## gaseous Hf(NMe2)2(OMe), name: bis(dimethylamido)(methoxo)hafnium
G0W0@ωB97X-D3(BJ)//ωB97X-D3(BJ) results
remark: not checked against measurements
electron binding energy of occupied level 13, numbered downward from the highest with degenerate levels taken together: 15.3 eV
electron binding energy of occupied level 14, numbered downward from the highest with degenerate levels taken together: 15.4 eV
electron binding energy of occupied level 15, numbered downward from the highest with degenerate levels taken together: 16.0 eV
electron binding energy of occupied level 16, numbered downward from the highest with degenerate levels taken together: 19.8 eV
electron binding energy of occupied level 17, numbered downward from the highest with degenerate levels taken together: 21.8 eV
electron binding energy of occupied level 18, numbered downward from the highest with degenerate levels taken together: 22.7 eV

## gaseous SiH3(iPr-amd), name: (N,N'-diisopropylacetamidinato)silane
G0W0@ωB97X-D3(BJ)//ωB97X-D3(BJ) results
electron binding energy of occupied level 13, numbered downward from the highest with degenerate levels taken together: 14.6 eV
electron binding energy of occupied level 14, numbered downward from the highest with degenerate levels taken together: 15.2 eV
electron binding energy of occupied level 15, numbered downward from the highest with degenerate levels taken together: 15.4 eV
electron binding energy of occupied level 16, numbered downward from the highest with degenerate levels taken together: 15.8 eV
electron binding energy of occupied level 17, numbered downward from the highest with degenerate levels taken together: 16.8 eV
electron binding energy of occupied level 18, numbered downward from the highest with degenerate levels taken together: 16.8 eV